First-principles data

formula  system  functional  remark  result
O<sub>3</sub> on α-cristobalite SiO<sub>2</sub> (101) with 4.9 Cl per square nanometre  coverage 0.61 per nm², reacted: O3Cl (with Cl from the surface, on Si)  r2SCAN+rVV10  not checked against measurements; other products may be lower  reactive adsorption energy from the gas (negative if exothermic) -0.51 eV
beta-Ga<sub>2</sub>O<sub>3</sub>  C substitutional on O complexed with a Cl substitutional on O, charge 0, spin 1/2, on the O site with 3 Ga at a mean 1.91 Å and the O site with 4 Ga at a mean 2.01 Å, about Cs symmetry, nucleus: Ga with 4 O at 1.95 to 2.14 Å, 1 C at 1.97 Å and 1 Cl at 2.48 Å, 1.97 Å from the atom with the most spin, mean of 2 alike  HSE06  this charge is never the stable one; the isotropic part lacks core polarization  isotropic ⁶⁹Ga hyperfine coupling a -91.2 MHz; axial ⁶⁹Ga hyperfine coupling b (A∥ = a + 2b) 4.79 MHz